{"compound": "monoclinic HfO2", "space_group": "P21/c", "system": "S on O's site next to Sn on Hf's site, charge +1, spin 1/2, on the O site with 3 Hf at a mean 2.08 Å, about C1 symmetry, nucleus: Hf with 6 O at 2.06 to 2.18 Å and 1 S at 2.48 Å, 2.48 Å from the atom with the most spin", "method": "PBEsol on HSE06 geometries", "remark": "this charge is never the stable one; the isotropic part lacks core polarization", "isotropic component of the ¹⁷⁷Hf hyperfine tensor [MHz]": -6.91, "dipolar ¹⁷⁷Hf hyperfine coupling constant T (A∥ = a_iso + 2T) [MHz]": -0.47}